DFT results

reaction Cu(hfac)(cod)* + H* → Cu(cod)* + Hhfac* on Cu(111), Hhfac: hexafluoroacetylacetone (enol), cod: 1,5-cyclooctadiene, hfac: hexafluoroacetylacetonate by rev-vdW-DF2 (remark: DFT didn't follow the whole path) => TS Cu···O distance (bond cleavage) 2.11 angstrom, O···H distance in the TS geometry (bond making) 1.36 angstrom, imaginary frequency of the transition state (magnitude, rigid slab) 1157 cm-1, Q_ads^TS (Bader, net) -0.15 e, ZPVE correction to the forward barrier height -0.12 eV